Computed values

According to r2SCAN, Cd on Ga's site next to Ge on Ga's site in wurtzite GaN (P63mc) (charge 0) has an avg. Bader charge (4 Ga sites, 4.2 Å from defect center) of 1.62 e and an avg. Bader charge (2 Ga sites, 4.8 Å from defect center) of 1.62 e.